Within HSE, C vacancy in Al4C2SeS [I-4] (site 2a at 0 0 0) (remark: further charges may be stable) is found to have a transition level ε(2+/+) measured from the VBM of 1.18 eV, a transition level ε(2+/+) measured down from the CBM of 1.11 eV, a transition level ε(+/0) measured from the VBM of 1.46 eV and a transition level ε(+/0) measured down from the CBM of 0.83 eV. Migration of the H interstitial in cubic carbon [Fd-3m] (diamond-cubic, q=-1) was studied in HSE, where its Em (3D) equals 2.48 eV.